First-principles data

thermal ALD of WSi2 on Si-terminated tetragonal WSi2(112) from WBr5, then SiH3N(CH3)2, doses: 10 Pa for 2 s then 100 Pa for 10 s, with 5 s purges by a mean-field microkinetic model on rev-vdW-DF2 (worse than guessing on published processes) (remark: this model missed its lab check; growth from the precursor alone may be false; some by-products' volatility is assumed; saturation is unsure, as dense layers rebuild the surface; by-products leave only because the model's crowding weakens their binding; self-limited growth, with solid C favoured; the amount may depend on the film's assumed reach) => net Si growth per cycle (400 °C) 11 atoms/nm², net W growth per cycle (400 °C) 5.7 atoms/nm²